Formula & Space group & System & Theory & Remark & Result \\
\hline
hydrogen-covered germanium (110) surface & - & reaction Ga(CH3)3(g) + H* → Ga(CH3)2* + CH4(g) (exchange with a surface group; the two bonds swap partners) at a surface Ge atom, 1.36 nm² supercell & rev-vdW-DF2//r2SCAN+rVV10 & not checked against measurements & precursor-state adsorption energy before reaction (negative = bound) -0.39 eV; ΔE$_{rxn}$ from the separated reactants to the separated products -1.07 eV; reaction energy ΔE, separated reactants → adsorbed products (before desorption) -1.20 eV; product desorption energy 0.13 eV \\
gas-phase dissociative ionization e⁻ + SnMe3(NHMe) → SnMe2(NHMe)⁺ + CH3 + 2 e⁻ & - & - & CCSD(T)//ωB97X-D3(BJ) & not checked against measurements & reaction threshold energy from thermochemistry at 0 K 8.92 eV \\
coherent Si$_{0.5}$Ge$_{0.5}$/Si(001) heterostructure with Si$_{0.5}$Ge$_{0.5}$ strained to the substrate & - & Ge atom (bonded to 3 Si at 2.42 to 2.49 Å; 2.0 Å from the defect's centre; 0.8 Å into the Si0.5Ge0.5 from the interface) at a Si vacancy (charge -1; spin moment 1 μB; 2.1 Å into the Si0.5Ge0.5 from the interface) in a stack & HSE06 ΔSCF & atoms' shifts narrowly missed their lab check; one small model of the interface; the mean of any spin-split line & Ge 2p CLS vs. the same atom with the defect absent -0.91 eV \\
β-Si$_3$N$_4$(0001) with 6.0 NH$_2$/nm² and 6.0 NH/nm² & - & band of the N-H stretch of weakly hydrogen-bonded NH bonded to Hf and Si (one mode per cell) at the reacting site after the step N-Hf(NH2)(NMe2)2* + NH3 → N-Hf(NH2)2(NMe2)* + HNMe2 (earlier: Hf(NMe2)4 binds at N-H and loses NMe2 as HNMe2, then NH3 replaces the grafted group's NMe2 with NH2, releasing HNMe2), 1.5 nm² surface cell & r2SCAN+rVV10 & such values missed their lab check in r2SCAN+rVV10; the product may have lower forms & band position (harmonic approximation) 3541 1/cm; harmonic frequency ω of the deuterated analog (D for H) 2589 1/cm \\
reaction Rh(Me-amd)(CO)2* → Rh(CH3NC(CH3)NCH2)(CO)2* + H* on Rh(111) precovered with 1.9 Me-amd per nm² & - & 1.57 nm² cell, Me-amd: N,N'-dimethylacetamidinate & rev-vdW-DF2 & - & d$_{TS}$(C-H), breaking bond 1.59 Å; imaginary frequency of the transition state (magnitude, rigid slab) 893 1/cm; total net Bader charge of the adsorbed species in the TS geometry -0.73 e; zero-point energy correction to the forward activation energy -0.16 eV \\
substitutional N on the O site in amorphous Ga-Zn-O (Ga:Zn = 1:1) & - & mean over sites, Fermi level at the conduction band minimum, against ½N$_2$ and ½O$_2$ & r²SCAN & a learned potential made the glass; not checked against measurements, and a related check on crystals missed & defect formation energy E^f[X^q] for q = +1 5.96 eV; defect formation energy E^f[X^q] for q = -1 3.64 eV \\
MgO & Fm-3m & interstitial Zn, neutral, 1e20 defects/cm³ & HSE06 (partly with r2SCAN force constants) + T-matrix and Boltzmann transport & the same calculation in r2SCAN missed its lab check & κ$_{ph}$ at T = 200 K 39.8 W/(m·K); κ$_{ph}$ at T = 400 K 24.4 W/(m·K); κ$_{ph}$ at T = 600 K 17.4 W/(m·K) \\
amorphous In-Zn-O with In:Zn = 5:1 & - & O atom (bonded to 3 In and 1 Zn; 2.56 Å from the defect) at an O vacancy holding two H (charge 0; as two H on metals; the missing O was bonded to 3 In; nearest metals In at 2.0 Å, In at 2.1 Å, In at 2.2 Å, In at 3.3 Å and Zn at 3.3 Å) & r²SCAN & not checked against measurements; a learned potential made the glass; with the core hole its sign may differ & initial-state contribution to the O 1s binding energy shift from the average over O atoms in the defect-free film 0.56 eV; initial-state oxygen 1s core-electron binding energy minus that of the same atom without the defect 0.28 eV \\
a single Hf adatom on W(100) & - & - & transition-state theory on RPBE with r2SCAN+rVV10's prefactor & the same calculation in r2SCAN+rVV10 missed its lab check on barriers & rate constant k$_{hop}$(25 °C) per path, second easiest direction 2.6e-17 s⁻¹; rate constant k$_{hop}$(100 °C) per path, second easiest direction 1.8e-11 s⁻¹; rate constant k$_{hop}$(250 °C) per path, second easiest direction 8.5e-05 s⁻¹; rate constant k$_{hop}$(400 °C) per path, second easiest direction 0.42 s⁻¹ \\
(001)-oriented anatase TiO$_2$ after surface hydroxylation (4.7 × 10¹⁴ terminal OH groups/cm²) & - & C atom (bonded to H, O and C, and to O of the surface) of intact adsorbed butanal, areal coverage of 0.78 per square nanometer & r2SCAN+rVV10 & the real surface's full reconstruction is left out; at best metastable, as a reacted form is lower; a bond of the surface opens & carbon–hydrogen bond length 1.10 Å; carbon–oxygen bond length 1.38 Å; C-C bond distance 1.51 Å; interatomic distance of the C-O bond (adsorbate to substrate) 1.46 Å; Δz above the uppermost heavy atom of the adsorbate-free surface 0.6 Å \\
bare Ir(111) & - & band of the umbrella of CH3 bonded to N (mixed with the antisymmetric deformation of CH3 bonded to N; 3 modes per cell) at the reacting site before the step NMe2* + H* → HNMe2 (earlier: HNMe2 dissociates at a bond to H), 1.0 nm² cell & r2SCAN+rVV10 & such values missed their lab check in r2SCAN+rVV10 & intensity-weighted band center in the harmonic approximation 1436 1/cm; harmonic frequency ω of the deuterated analog (D for H) 1100 1/cm \\
hydroxylated monoclinic ZrO$_2$($\bar{1}$11) (bridging OH density 4.5 nm⁻²) & - & band of the Zr-O stretch of O bonded to Mo and three Zr (mixed with the Mo-O stretch of O bonded to Mo and three Zr; Zr-O stretch of O bonded to Mo and Zr; one mode per cell) at the reacting site after the step O-H* + MoO2Cl2 → O-MoO2Cl* + HCl, 1.3 nm² surface cell & r2SCAN+rVV10 & the product may have lower forms; less sure, as it couples to atoms that were held & portion of the band attributable to the stated motion 37 % \\